Calculated properties

r2SCAN run on AlAs (001) covered by Y3Au2 finished: interface energy E_int = -0.49 J m-2
r2SCAN run on AlN (0001) covered by W2B finished: interface energy E_int = 3.17 J m-2
r2SCAN run on AlP (001) covered by WNi4 finished: interface energy E_int = 0.60 J m-2
r2SCAN run on ScNi2 on AlGaN2(10-10) finished: interface energy E_int = 0.24 J m-2
r2SCAN run on Si (100) covered by ZrSi finished: interface energy E_int = 1.62 J m-2
r2SCAN run on PdSb on ZnO(0001) finished: interface energy E_int = 1.16 J m-2
r2SCAN run on AlGaN2 (0001) covered by GdB6 finished: interface energy E_int = 1.26 J m-2
r2SCAN run on Ge (100) covered by La finished: interface energy E_int = -3.05 J m-2
r2SCAN run on Rh2Si on 4H-SiC(000-1) finished: interface energy E_int = 1.31 J m-2
r2SCAN run on Pt2Ge on diamond(001) finished: interface energy E_int = 3.91 J m-2
r2SCAN run on Si (110) covered by Zr2Ga finished: interface energy E_int = -0.08 J m-2
r2SCAN run on Nb5Si3 on c-BN(110) finished: interface energy E_int = 4.04 J m-2